Task: estimate the HSE result for wurtzite Al0.67Sc0.33N co-doped with Mg (4.17% of cation sites) and Ti (4.17% of cation sites) (stress-free, one quasi-random Al28Sc16Ti2Mg2N48 cell, single domain) (remark: the same calculation in r2SCAN+rVV10 missed its lab check).
Answer: d33 28.6 pm/V, d31 -10.0 pm/V, d15 -2.0 pm/V and clamped-film piezoelectric coefficient d33,f along c 14.38 pm/V

Task: estimate the RPBE//rev-vdW-DF2 result for the reaction MoO2(NH3)Cl2* → MoO2(NH3)Cl* + Cl* on Mo/N-terminated β-Mo2N(001) (remark: this method puts whole depositions too far uphill).
Answer: ΔE of reaction with adsorbates at infinite separation 0.29 eV

Q: What does HSE give for the Fe-Zn pair (Fe(i)–Zn(Si)) in c-silicon (charge 0, spin 2, about Cs symmetry, nucleus: Si with 4 Si at 2.36 to 2.40 Å and 1 Fe at 2.91 Å, 2.91 Å from the atom with the most spin, mean of 2 alike) (remark: the isotropic part lacks core polarization)?
A: The ²⁹Si A-tensor principal component of least magnitude is -5.89 MHz, the ²⁹Si principal hyperfine coupling constant (intermediate in magnitude) is -5.95 MHz and the largest-magnitude principal component of A(²⁹Si) is -7.64 MHz.

Q: What does HSE06//r2SCAN+rVV10 give for the removal of one surface atom as HfCl4(g) on initially adsorbate-free monoclinic HfO2(-111) after uptake of 6.9 HCl per nm² (1.31 nm² cell) (remark: not checked against measurements; a rebuilt layer, which a real surface needn't reach; an upper bound)?
A: The removal energy of the most easily removed site found, with surface species providing any ligands is 3.12 eV.